Relaxed structures from a DFT study of Ge on Mg's site in Mg3CdTe4 (P-43m)

They can include metastable forms and reference structures, such as a clean host or a free molecule. Learned potentials proposed many of the starting structures, and made any amorphous part.

A periodic cell (Cd6GeMg17Te24), relaxed in r2SCAN+rVV10:
48
Lattice="6.4584 -6.4584 6.4584 6.4584 -6.4584 -6.4584 6.4584 12.9167 0" pbc="T T T"
Te 8.061 -4.759 -4.762
Te 11.268 -1.591 -4.764
Te 8.122 1.657 -4.763
Te 11.32 4.866 -4.816
Ge 5.375 -4.287 -4.301
Mg 12.902 3.199 -3.251
Mg 9.7 -6.43 -3.174
Mg 12.902 -3.23 -3.211
Mg 9.668 6.426 -3.15
Mg 9.605 -0.056 -3.092
Te 7.941 -1.776 -1.771
Te 14.539 4.813 -1.665
Te 11.332 -11.274 -1.6
Te 4.888 -4.801 -1.626
Te 11.279 -4.802 -1.569
Te 14.564 -1.629 -1.626
Te 11.283 1.639 -1.614
Te 8.055 4.801 -1.601
Te 4.824 1.647 -1.545
Mg 9.62 -3.091 -0.062
Cd 6.597 -0.068 -0.066
Mg 9.686 -9.633 -0.014
Cd 6.557 -6.449 0.027
Cd 13.004 -6.41 -0.001
Mg 3.275 -3.174 0.015
Mg 16.149 -3.201 0.04
Cd 0.135 -0.047 -0.042
Cd 12.934 0.011 0.009
Mg 9.694 3.235 0.026
Mg 3.227 3.308 0.026
Cd 6.46 6.465 0.045
Te 8.153 -4.792 1.646
Te 4.837 -1.565 1.647
Te 11.279 -1.604 1.638
Te 8.089 1.649 1.648
Te 11.301 4.87 1.625
Te 8.145 8.111 1.629
Te 11.339 -8.068 1.656
Te 14.582 1.641 1.65
Mg 6.458 -3.213 3.212
Mg 12.864 -3.238 3.242
Mg 9.708 0.044 3.235
Mg 12.895 3.216 3.205
Mg 9.729 -6.419 3.275
Mg 9.712 6.477 3.264
Te 8.139 -8.137 4.764
Te 8.104 -1.613 4.806
Te 11.293 1.66 4.863

A periodic cell (Cd6GeMg17Te24, charge +2), relaxed in HSE06:
48
Lattice="6.4584 -6.4584 6.4584 6.4584 -6.4584 -6.4584 6.4584 12.9167 0" pbc="T T T"
Te 11.327 -1.65 -4.81
Te 8.079 1.661 -4.785
Te 11.303 4.79 -4.787
Te 7.978 -4.75 -4.729
Mg 9.719 0.006 -3.313
Mg 9.666 6.447 -3.312
Ge 6.461 -3.232 -3.215
Mg 12.944 3.157 -3.227
Mg 9.693 -6.483 -3.137
Te 4.941 -4.745 -1.708
Te 7.982 -1.719 -1.71
Te 8.112 4.865 -1.652
Te 11.316 -4.864 -1.613
Te 14.572 -1.65 -1.64
Te 11.271 1.582 -1.646
Te 4.796 1.682 -1.607
Te 14.583 4.768 -1.605
Mg 9.689 3.224 -0.053
Cd 6.545 -6.517 0.026
Cd 13.043 -6.43 -0.016
Mg 9.716 -3.307 0.008
Mg 3.201 -3.157 0.008
Mg 16.15 -3.234 0.005
Cd 6.376 0.047 0.024
Cd 12.933 -0.025 -0.026
Cd 19.258 -0.037 -0.017
Mg 16.146 3.128 0.019
Mg 3.235 3.325 0.015
Cd 6.455 6.471 -0.028
Te 8.117 -4.854 1.644
Te 4.798 -1.608 1.643
Te 11.25 -1.631 1.583
Te 8.11 1.603 1.577
Te 14.513 1.643 1.65
Te 11.266 4.848 1.577
Te 8.129 8.082 1.585
Te 11.403 -8.172 1.731
Mg 6.458 -3.231 3.216
Mg 12.892 -3.165 3.229
Mg 9.704 0.01 3.207
Mg 6.51 3.191 3.224
Mg 12.866 3.258 3.222
Mg 9.677 6.443 3.21
Mg 9.682 -6.438 3.321
Te 8.062 -8.063 4.841
Te 4.824 -4.823 4.8
Te 8.097 -1.641 4.796
Te 11.27 1.639 4.82

A periodic cell (Cd6GeMg17Te24, charge +1, net moment 1 μB), relaxed in HSE06:
48
Lattice="6.4584 -6.4584 6.4584 6.4584 -6.4584 -6.4584 6.4584 12.9167 0" pbc="T T T"
Te 8.06 -4.818 -4.819
Te 8.087 1.649 -4.802
Te 11.29 4.798 -4.808
Mg 9.712 0 -3.275
Mg 9.68 6.449 -3.27
Mg 9.69 -6.468 -3.187
Ge 6.447 -3.214 -3.243
Mg 12.929 3.18 -3.24
Te 8.067 -1.642 -1.651
Te 8.103 4.833 -1.65
Te 4.855 -4.809 -1.65
Te 11.302 -4.832 -1.639
Te 14.572 -1.651 -1.645
Te 11.287 1.601 -1.639
Te 4.801 1.659 -1.628
Te 14.566 4.787 -1.637
Cd 6.507 -6.493 0
Cd 12.983 -6.431 -0.022
Mg 9.704 -3.269 -0.004
Mg 3.212 -3.195 -0.001
Mg 16.148 -3.239 0.001
Cd 6.409 0.02 0.005
Cd 12.941 -0.022 -0.015
Cd 19.316 -0.027 -0.012
Mg 9.691 3.22 -0.037
Mg 16.138 3.177 0.001
Mg 3.233 3.277 0.006
Cd 6.46 6.464 -0.03
Te 11.296 -8.08 1.634
Te 8.09 -4.824 1.628
Te 4.804 -1.623 1.636
Te 11.273 -1.64 1.601
Te 8.103 1.616 1.597
Te 14.537 1.635 1.643
Te 4.854 4.817 1.631
Te 11.274 4.83 1.595
Te 8.116 8.078 1.605
Mg 6.45 -3.22 3.225
Mg 12.9 -3.203 3.228
Mg 9.698 -0.002 3.204
Mg 6.493 3.216 3.211
Mg 12.887 3.236 3.217
Mg 9.69 6.446 3.213
Mg 9.659 -6.434 3.269
Te 4.823 -4.822 4.808
Te 8.099 -1.637 4.805
Te 11.268 1.631 4.811
Te 14.53 4.828 4.821

A periodic cell (Cd6GeMg17Te24), relaxed in HSE06:
48
Lattice="6.4584 -6.4584 6.4584 6.4584 -6.4584 -6.4584 6.4584 12.9167 0" pbc="T T T"
Te 8.139 -4.878 -4.892
Te 11.281 -1.629 -4.831
Te 8.1 1.631 -4.828
Te 11.281 4.818 -4.832
Mg 9.706 -6.467 -3.232
Ge 6.458 -3.224 -3.225
Mg 12.917 -3.21 -3.233
Mg 9.718 0.025 -3.231
Mg 6.465 3.216 -3.228
Mg 12.912 3.23 -3.233
Mg 9.667 6.427 -3.235
Te 8.09 -8.09 -1.653
Te 11.283 -4.809 -1.649
Te 8.169 -1.569 -1.57
Te 14.555 -1.63 -1.633
Te 4.829 1.618 -1.649
Te 11.298 1.648 -1.619
Te 8.088 4.801 -1.624
Te 11.22 8.02 -1.575
Cd 12.935 -6.434 -0.033
Mg 9.714 -3.235 0.025
Mg 16.146 -3.233 -0.007
Cd 6.455 0.015 0.015
Cd 12.922 -0.004 0
Mg 3.251 3.232 -0.023
Mg 9.689 3.224 0.014
Mg 16.129 3.218 -0.025
Cd 12.928 6.429 0.013
Cd 6.465 6.453 -0.007
Mg 9.67 9.681 0.02
Te 11.231 -8.035 1.556
Te 8.083 -4.82 1.629
Te 4.832 -1.643 1.629
Te 11.302 -1.632 1.648
Te 8.09 1.641 1.65
Te 14.558 1.625 1.631
Te 11.287 4.811 1.649
Te 8.081 8.082 1.644
Mg 9.667 -6.454 3.224
Mg 6.457 -3.232 3.228
Mg 9.688 -0.003 3.225
Mg 12.916 3.205 3.227
Mg 9.692 6.456 3.228
Te 8.095 -1.638 4.816
Te 11.282 1.623 4.826
Te 14.556 4.8 4.809
Te 11.286 8.086 4.821
Cd 12.912 6.426 6.429

A periodic cell (Cd6GeMg17Te24, charge -1, net moment 1 μB), relaxed in HSE06:
48
Lattice="6.4584 -6.4584 6.4584 6.4584 -6.4584 -6.4584 6.4584 12.9167 0" pbc="T T T"
Te 8.189 -4.88 -4.884
Te 11.273 -1.566 -4.813
Te 8.119 1.677 -4.8
Te 11.339 4.83 -4.831
Ge 5.637 -3.945 -3.932
Mg 9.688 -6.469 -3.177
Mg 12.9 3.219 -3.188
Mg 9.791 6.539 -3.245
Mg 9.576 -0.068 -3.137
Te 7.914 -1.771 -1.792
Te 11.254 -4.74 -1.654
Te 1.696 -1.69 -1.676
Te 8.11 4.852 -1.68
Te 14.546 -1.635 -1.63
Te 11.235 1.618 -1.628
Te 4.859 1.675 -1.59
Te 14.595 4.75 -1.593
Te 11.235 7.954 -1.373
Cd 12.962 -6.316 -0.066
Mg 9.574 -3.118 -0.089
Cd 6.56 -0.074 -0.085
Mg 16.165 -3.203 0.021
Cd 0.098 -0.037 -0.033
Cd 12.881 -0.004 -0.005
Mg 3.248 3.282 0.006
Mg 9.668 3.252 -0.008
Cd 6.501 6.452 -0.003
Mg 9.803 -9.735 0.1
Cd 6.57 -6.548 0.103
Mg 3.241 -3.208 0.083
Te 11.233 -7.855 1.52
Te 11.239 -1.631 1.614
Te 8.077 1.643 1.616
Te 14.532 1.606 1.627
Te 8.118 -4.777 1.658
Te 4.848 -1.581 1.656
Te 11.283 4.78 1.68
Te 8.082 8.094 1.68
Mg 6.448 -3.211 3.225
Mg 12.896 -3.204 3.221
Mg 9.681 0.025 3.215
Mg 12.923 3.18 3.243
Mg 6.441 3.258 3.192
Mg 9.704 6.46 3.247
Mg 9.707 -6.384 3.271
Te 4.873 -4.853 4.827
Te 8.088 -1.599 4.822
Te 11.278 1.623 4.85

A periodic cell (Cd6GeMg17Te24, charge -2), relaxed in HSE06:
48
Lattice="6.4584 -6.4584 6.4584 6.4584 -6.4584 -6.4584 6.4584 12.9167 0" pbc="T T T"
Te 8.032 -4.922 -4.876
Te 11.249 -1.549 -4.854
Te 11.372 4.791 -4.865
Ge 5.654 -3.738 -3.7
Mg 10.131 6.976 -3.613
Mg 9.572 -6.491 -3.159
Mg 9.558 -0.032 -3.184
Mg 6.471 3.32 -3.169
Mg 12.944 3.275 -3.131
Te 7.948 -1.717 -1.752
Te 8.213 4.966 -1.794
Te 11.198 -4.715 -1.716
Te 1.792 -1.79 -1.744
Te 14.517 -1.642 -1.655
Te 11.185 1.661 -1.678
Te 4.844 1.726 -1.549
Te 14.737 4.608 -1.494
Te 11.246 7.804 -1.23
Cd 12.946 -6.261 -0.129
Mg 9.545 -3.152 -0.061
Cd 12.744 -0.064 -0.093
Cd 6.547 -0.044 -0.061
Mg 9.628 3.324 -0.061
Cd 6.551 6.411 -0.071
Cd 6.6 12.754 -0.131
Mg 16.14 -3.191 0.025
Cd 6.679 -6.675 0.119
Mg 3.293 -3.273 0.106
Mg 3.159 3.244 0.071
Mg 10.1 -10.07 0.508
Te 11.202 -7.727 1.446
Te 14.528 -4.744 1.646
Te 11.201 -1.672 1.636
Te 14.337 1.537 1.564
Te 8.084 1.683 1.611
Te 8.088 -4.782 1.702
Te 4.816 -1.548 1.673
Te 11.264 4.756 1.702
Te 8.036 8.1 1.683
Mg 6.4 -3.204 3.239
Mg 9.668 0.032 3.204
Mg 12.889 3.146 3.249
Mg 6.406 3.275 3.159
Mg 9.678 6.465 3.215
Mg 9.742 -6.353 3.278
Te 8.075 -1.6 4.819
Te 11.343 7.996 4.811
Te 11.244 1.61 4.872

A periodic cell (Cd6GeMg17Te24, charge -3, net moment 1 μB), relaxed in HSE06:
48
Lattice="6.4584 -6.4584 6.4584 6.4584 -6.4584 -6.4584 6.4584 12.9167 0" pbc="T T T"
Te 11.27 -1.554 -4.866
Te 11.345 4.852 -4.844
Te 7.984 -4.719 -4.672
Mg 9.89 6.805 -3.457
Mg 9.592 -6.499 -3.326
Mg 9.575 -0.004 -3.236
Mg 13.022 3.295 -3.21
Ge 4.708 -3.668 -2.979
Te 11.232 -4.746 -1.801
Te 7.981 -1.703 -1.809
Te 8.078 4.892 -1.793
Te 14.555 -1.58 -1.718
Te 11.206 1.721 -1.747
Te 11.301 -11.282 -1.564
Te 4.822 1.665 -1.568
Te 8.411 -8.341 -1.548
Te 11.017 7.173 -0.976
Mg 3.638 -3.185 -0.477
Cd 12.947 -6.304 -0.211
Cd 12.746 -0.026 -0.168
Mg 9.566 -3.181 -0.142
Cd 6.587 -0.048 -0.08
Mg 9.705 3.411 -0.08
Mg 16.169 -3.133 -0.012
Cd 6.599 6.472 0.013
Cd 0.142 0.068 0.052
Mg 3.158 3.164 0.109
Cd 6.858 -6.79 0.156
Mg 10.108 -9.992 0.666
Te 14.294 1.547 1.534
Te 8.171 8.247 1.536
Te 11.421 -7.771 1.561
Te 14.537 -4.735 1.563
Te 11.214 -1.678 1.554
Te 4.857 -1.628 1.555
Te 8.145 1.701 1.568
Te 8.14 -4.784 1.682
Te 11.324 4.724 1.792
Mg 6.458 3.285 3.127
Mg 9.715 6.58 3.146
Mg 9.753 -6.455 3.24
Mg 6.403 -3.225 3.227
Mg 12.857 -3.221 3.227
Mg 9.699 0.016 3.171
Mg 12.936 3.135 3.347
Te 8.085 -8.06 4.809
Te 8.13 -1.64 4.779
Te 11.245 1.577 4.895

A periodic cell (Cd6GeMg17Te24, charge +2), relaxed in DD-RSH-CAM:
48
Lattice="6.4584 -6.4584 6.4584 6.4584 -6.4584 -6.4584 6.4584 12.9167 0" pbc="T T T"
Te 11.321 -1.655 -4.806
Te 8.082 1.664 -4.783
Te 11.3 4.787 -4.783
Te 7.978 -4.743 -4.722
Mg 9.718 0.007 -3.313
Mg 9.665 6.445 -3.312
Ge 6.462 -3.231 -3.215
Mg 12.943 3.158 -3.227
Mg 9.694 -6.483 -3.137
Te 4.94 -4.736 -1.717
Te 7.983 -1.727 -1.717
Te 11.267 1.586 -1.65
Te 8.116 4.861 -1.655
Te 11.311 -4.859 -1.618
Te 14.576 -1.654 -1.643
Te 4.794 1.686 -1.61
Te 14.588 4.765 -1.609
Mg 9.689 3.224 -0.051
Cd 6.544 -6.517 0.026
Cd 13.042 -6.43 -0.017
Mg 9.716 -3.308 0.009
Mg 3.201 -3.157 0.009
Mg 16.15 -3.234 0.005
Cd 6.378 0.048 0.025
Cd 12.933 -0.025 -0.026
Cd 19.259 -0.038 -0.019
Mg 16.146 3.129 0.018
Mg 3.235 3.325 0.014
Cd 6.455 6.471 -0.028
Te 8.12 -4.851 1.648
Te 4.795 -1.612 1.647
Te 11.246 -1.635 1.587
Te 8.113 1.608 1.582
Te 11.263 4.844 1.582
Te 8.133 8.087 1.59
Te 11.402 -8.181 1.74
Te 14.519 1.648 1.654
Mg 6.457 -3.231 3.217
Mg 12.893 -3.166 3.228
Mg 9.703 0.01 3.207
Mg 6.51 3.192 3.223
Mg 12.866 3.257 3.222
Mg 9.676 6.442 3.209
Mg 9.683 -6.437 3.321
Te 8.068 -8.068 4.835
Te 4.82 -4.82 4.796
Te 8.101 -1.645 4.793
Te 11.265 1.642 4.816

A periodic cell (Cd6GeMg17Te24, charge +1, net moment 1 μB), relaxed in DD-RSH-CAM:
48
Lattice="6.4584 -6.4584 6.4584 6.4584 -6.4584 -6.4584 6.4584 12.9167 0" pbc="T T T"
Te 8.063 -4.813 -4.813
Te 11.305 -1.645 -4.823
Te 8.094 1.652 -4.797
Te 11.287 4.793 -4.801
Mg 9.712 0.001 -3.272
Mg 9.68 6.45 -3.272
Mg 9.69 -6.469 -3.188
Ge 6.445 -3.215 -3.243
Mg 12.93 3.181 -3.239
Te 4.85 -4.807 -1.653
Te 14.577 -1.654 -1.651
Te 8.07 -1.649 -1.656
Te 8.109 4.83 -1.656
Te 11.297 -4.829 -1.645
Te 11.284 1.607 -1.643
Te 4.796 1.662 -1.634
Te 14.571 4.785 -1.641
Cd 6.507 -6.493 0.001
Cd 12.984 -6.431 -0.023
Mg 9.704 -3.27 -0.004
Mg 3.212 -3.195 -0.001
Mg 16.148 -3.238 0.001
Cd 6.41 0.021 0.003
Cd 12.941 -0.023 -0.017
Cd 19.316 -0.027 -0.011
Mg 9.691 3.221 -0.036
Mg 16.138 3.177 0.001
Mg 3.233 3.276 0.006
Cd 6.46 6.463 -0.031
Te 11.294 -8.085 1.637
Te 8.093 -4.819 1.634
Te 4.801 -1.628 1.639
Te 11.266 -1.643 1.606
Te 8.109 1.619 1.602
Te 14.54 1.639 1.646
Te 11.271 4.825 1.602
Te 8.118 8.082 1.608
Mg 6.447 -3.221 3.226
Mg 12.9 -3.203 3.227
Mg 9.698 -0.002 3.207
Mg 6.493 3.216 3.21
Mg 12.889 3.237 3.218
Mg 9.69 6.447 3.212
Mg 9.659 -6.435 3.268
Te 8.102 -1.643 4.8
Te 11.266 1.638 4.807
Te 14.535 4.826 4.818
Te 11.276 8.096 4.804

A periodic cell (Cd6GeMg17Te24), relaxed in DD-RSH-CAM:
48
Lattice="6.4584 -6.4584 6.4584 6.4584 -6.4584 -6.4584 6.4584 12.9167 0" pbc="T T T"
Te 8.148 -4.877 -4.891
Te 11.278 -1.632 -4.828
Te 8.104 1.636 -4.825
Te 11.277 4.814 -4.828
Mg 9.708 -6.467 -3.232
Ge 6.457 -3.224 -3.224
Mg 12.918 -3.21 -3.233
Mg 9.72 0.027 -3.232
Mg 6.465 3.216 -3.229
Mg 12.912 3.23 -3.233
Mg 9.664 6.425 -3.235
Te 8.094 -8.094 -1.658
Te 11.281 -4.804 -1.652
Te 4.826 1.623 -1.653
Te 8.179 -1.57 -1.571
Te 14.558 -1.635 -1.637
Te 11.294 1.653 -1.622
Te 8.09 4.795 -1.627
Te 11.21 8.02 -1.575
Cd 12.936 -6.433 -0.034
Mg 9.716 -3.235 0.027
Mg 16.146 -3.233 -0.007
Cd 6.455 0.016 0.016
Cd 12.921 -0.004 -0.001
Mg 3.253 3.233 -0.024
Mg 9.689 3.225 0.014
Mg 16.127 3.217 -0.026
Cd 12.929 6.428 0.014
Cd 6.464 6.453 -0.007
Mg 9.668 9.682 0.022
Te 11.223 -8.035 1.556
Te 8.087 -4.815 1.633
Te 4.828 -1.648 1.633
Te 14.561 1.629 1.634
Te 8.084 8.085 1.649
Te 11.299 -1.635 1.652
Te 8.094 1.645 1.653
Te 11.283 4.807 1.653
Mg 9.666 -6.452 3.224
Mg 6.457 -3.232 3.229
Mg 9.689 -0.003 3.225
Mg 12.916 3.205 3.227
Mg 9.691 6.455 3.227
Te 8.1 -1.641 4.812
Te 11.278 1.627 4.823
Te 14.561 4.796 4.805
Te 11.281 8.089 4.816
Cd 12.911 6.425 6.428

A periodic cell (Cd6GeMg17Te24, charge -1, net moment 1 μB), relaxed in DD-RSH-CAM:
48
Lattice="6.4584 -6.4584 6.4584 6.4584 -6.4584 -6.4584 6.4584 12.9167 0" pbc="T T T"
Te 8.196 -4.878 -4.881
Te 11.271 -1.57 -4.811
Te 8.121 1.681 -4.797
Te 11.336 4.825 -4.826
Ge 5.636 -3.951 -3.937
Mg 9.69 -6.468 -3.177
Mg 12.9 3.218 -3.187
Mg 9.788 6.536 -3.246
Mg 9.578 -0.066 -3.141
Te 7.928 -1.767 -1.789
Te 11.253 -4.737 -1.657
Te 1.699 -1.692 -1.679
Te 8.112 4.847 -1.682
Te 14.549 -1.64 -1.634
Te 11.231 1.621 -1.631
Te 4.856 1.681 -1.594
Te 14.599 4.746 -1.599
Te 11.226 7.955 -1.376
Cd 12.962 -6.317 -0.065
Mg 9.576 -3.121 -0.087
Cd 6.556 -0.073 -0.084
Mg 16.165 -3.204 0.022
Cd 0.095 -0.035 -0.031
Cd 12.882 -0.004 -0.005
Mg 3.249 3.281 0.007
Mg 9.668 3.252 -0.008
Cd 6.5 6.453 -0.003
Mg 9.8 -9.736 0.098
Cd 6.57 -6.548 0.102
Mg 3.241 -3.207 0.083
Te 11.225 -7.859 1.523
Te 11.236 -1.634 1.616
Te 8.081 1.647 1.619
Te 14.535 1.611 1.632
Te 8.121 -4.773 1.663
Te 4.844 -1.586 1.661
Te 11.279 4.777 1.684
Te 8.085 8.098 1.685
Mg 6.449 -3.211 3.226
Mg 12.896 -3.204 3.219
Mg 9.681 0.025 3.215
Mg 12.923 3.182 3.244
Mg 6.441 3.258 3.191
Mg 9.703 6.459 3.247
Mg 9.707 -6.382 3.272
Te 4.868 -4.848 4.822
Te 8.093 -1.603 4.818
Te 11.273 1.627 4.846

A periodic cell (Cd6GeMg17Te24, charge -2), relaxed in DD-RSH-CAM:
48
Lattice="6.4584 -6.4584 6.4584 6.4584 -6.4584 -6.4584 6.4584 12.9167 0" pbc="T T T"
Te 8.039 -4.922 -4.883
Te 11.368 4.784 -4.868
Te 11.242 -1.554 -4.849
Te 8.074 1.716 -4.809
Ge 5.664 -3.725 -3.685
Mg 10.138 6.972 -3.623
Mg 9.572 -6.492 -3.162
Mg 9.567 -0.024 -3.181
Mg 6.471 3.317 -3.166
Mg 12.946 3.276 -3.135
Te 8.216 4.955 -1.791
Te 11.196 -4.713 -1.72
Te 1.79 -1.785 -1.737
Te 7.978 -1.701 -1.74
Te 14.52 -1.645 -1.658
Te 11.19 1.669 -1.675
Te 4.84 1.72 -1.557
Te 14.734 4.61 -1.5
Te 11.217 7.797 -1.235
Cd 12.942 -6.268 -0.126
Mg 9.553 -3.151 -0.056
Cd 12.753 -0.062 -0.09
Cd 6.54 -0.042 -0.058
Mg 9.627 3.322 -0.057
Cd 6.548 6.409 -0.07
Cd 6.593 12.762 -0.127
Mg 16.14 -3.193 0.023
Cd 6.671 -6.669 0.113
Mg 3.289 -3.274 0.105
Mg 3.162 3.241 0.067
Mg 10.103 -10.076 0.501
Te 11.174 -7.731 1.437
Te 11.207 -1.672 1.642
Te 14.342 1.545 1.573
Te 8.083 1.685 1.619
Te 8.089 -4.779 1.699
Te 4.811 -1.558 1.674
Te 11.266 4.751 1.701
Te 8.041 8.099 1.685
Mg 6.403 -3.204 3.237
Mg 9.667 0.03 3.206
Mg 6.404 3.277 3.159
Mg 9.68 6.462 3.212
Mg 9.736 -6.355 3.275
Mg 12.889 3.151 3.255
Te 8.078 -1.605 4.816
Te 11.341 7.999 4.803
Te 11.241 1.612 4.869

A periodic cell (Cd6GeMg17Te24, charge -3, net moment 1 μB), relaxed in DD-RSH-CAM:
48
Lattice="6.4584 -6.4584 6.4584 6.4584 -6.4584 -6.4584 6.4584 12.9167 0" pbc="T T T"
Te 11.269 -1.558 -4.863
Te 11.34 4.848 -4.841
Te 7.998 -4.722 -4.677
Mg 9.889 6.803 -3.456
Mg 9.597 -6.498 -3.325
Mg 9.578 -0.001 -3.239
Mg 13.02 3.295 -3.21
Ge 4.719 -3.671 -2.978
Te 11.232 -4.742 -1.801
Te 7.995 -1.699 -1.805
Te 8.077 4.883 -1.794
Te 14.558 -1.585 -1.721
Te 11.204 1.723 -1.749
Te 11.299 -11.279 -1.568
Te 8.409 -8.339 -1.556
Te 4.819 1.671 -1.572
Te 11.012 7.174 -0.978
Mg 3.637 -3.185 -0.477
Cd 12.947 -6.306 -0.21
Cd 12.747 -0.027 -0.167
Mg 9.569 -3.182 -0.14
Cd 6.584 -0.047 -0.08
Mg 9.706 3.409 -0.08
Mg 16.169 -3.134 -0.011
Cd 6.597 6.472 0.012
Cd 0.139 0.066 0.052
Mg 3.16 3.167 0.107
Cd 6.856 -6.789 0.158
Mg 10.105 -9.993 0.663
Te 14.294 1.551 1.54
Te 8.172 8.247 1.544
Te 11.407 -7.771 1.561
Te 14.539 -4.732 1.566
Te 11.211 -1.68 1.557
Te 4.854 -1.633 1.559
Te 8.148 1.704 1.572
Te 8.143 -4.78 1.685
Te 11.318 4.723 1.793
Mg 6.458 3.284 3.127
Mg 9.716 6.579 3.149
Mg 9.751 -6.451 3.242
Mg 6.404 -3.225 3.227
Mg 12.857 -3.221 3.225
Mg 9.698 0.016 3.171
Mg 12.933 3.138 3.347
Te 8.086 -8.062 4.805
Te 8.134 -1.643 4.775
Te 11.24 1.581 4.891

A periodic cell (Cd6GeMg17Te24, charge -2, net moment 2 μB), relaxed in DD-RSH-CAM:
48
Lattice="6.4584 -6.4584 6.4584 6.4584 -6.4584 -6.4584 6.4584 12.9167 0" pbc="T T T"
Te 8.111 -4.741 -4.753
Te 11.274 -1.564 -4.847
Te 11.349 4.85 -4.832
Ge 5.046 -3.88 -3.684
Mg 9.663 -6.423 -3.265
Mg 9.803 6.649 -3.321
Mg 9.552 -0.069 -3.196
Mg 12.907 3.255 -3.179
Te 7.935 -1.768 -1.794
Te 11.251 -4.702 -1.725
Te 14.558 -1.624 -1.652
Te 11.188 1.643 -1.69
Te 8.135 4.877 -1.727
Te 8.232 -8.216 -1.606
Te 1.737 -1.683 -1.647
Te 4.883 1.672 -1.612
Te 11.215 7.759 -1.207
Cd 12.986 -6.295 -0.177
Mg 9.556 -3.168 -0.097
Cd 6.57 -0.073 -0.083
Cd 12.802 -0.02 -0.071
Mg 16.192 -3.171 0.016
Mg 3.239 3.186 0.048
Mg 9.676 3.284 -0.026
Cd 6.527 6.455 -0.015
Mg 3.291 -3.249 0.065
Cd 0.19 0.032 0.05
Mg 9.837 -9.78 0.209
Cd 6.676 -6.666 0.151
Te 11.3 -7.795 1.442
Te 14.583 -4.758 1.607
Te 11.225 -1.673 1.594
Te 14.412 1.583 1.573
Te 8.104 1.662 1.613
Te 8.137 -4.799 1.701
Te 4.863 -1.596 1.659
Te 11.285 4.742 1.729
Te 8.08 8.113 1.694
Mg 9.776 -6.437 3.24
Mg 6.45 -3.221 3.247
Mg 12.916 -3.203 3.206
Mg 9.709 0.017 3.194
Mg 6.453 3.289 3.161
Mg 9.729 6.488 3.246
Mg 12.954 3.183 3.284
Te 8.154 -1.63 4.794
Te 4.888 -4.86 4.859
Te 11.279 1.624 4.851
